Calculated properties

1. β-TiCl3 [P63/mcm]: DFT (r2SCAN) minimum principal-axis plasma energy ħω_p,min 0.32 eV, solar absorptance of a flat surface 76 %, plasmonic quality factor −ε1/ε2 at 633 nm 0.00, power reflection coefficient at 633 nm 9 %, reflectance contrast between polarisations at 633 nm 13 points
2. KNa2MgP [P4/nmm]: r²SCAN+rVV10 minimum principal-axis plasma energy ħω_p,min 0.41 eV, solar absorptance of a flat surface 49 %, plasmonic quality factor −ε1/ε2 at 633 nm 1.70, power reflection coefficient at 633 nm 37 %, T_vis (daylight, 10 nm thick film) 81 %, reflectance contrast between polarisations at 633 nm 70 points
3. KCuTe2 [P4/nmm], wavelength: 520, thickness: 10: DFT (r2SCAN) minimum principal-axis plasma energy ħω_p,min 0.18 eV, energy width ΔE of the transparent range above the lowest plasmon resonance 0.48 eV, power reflection coefficient at 520 nm 41 %, plasmonic quality factor −ε1/ε2 at 520 nm 0.00, lightness in CIE L*a*b* colour space 76, a* (+ red, − green) 11
4. Th2CdTe [Fm-3m], wavelength: 633, thickness: 10: DFT-PBEsol minimum principal-axis plasma energy ħω_p,min 4.18 eV, power reflection coefficient at 633 nm 73 %, plasmonic quality factor −ε1/ε2 at 633 nm 0.82, lightness in CIE L*a*b* colour space 86, a* (+ red, − green) 1, CIE b* 11